DFT results

| Compound | Space group | Method | Result |
|---|---|---|---|
| dipotassium peroxide (K<sub>2</sub>O<sub>2</sub>) | Cmce | G0W0 with spin-orbit coupling | calculated VBM–CBM gap 5.39 eV |
| CaMgTe2 | Pmc21 | at 0 K, r²SCAN+rVV10 | maximum r<sub>ij</sub>^S 10.34 pm/V; n³r^S in the optimum orientation 144.2 pm/V; largest clamped electro-optic figure of merit n³r/ε with ε along the field 7.57 pm/V |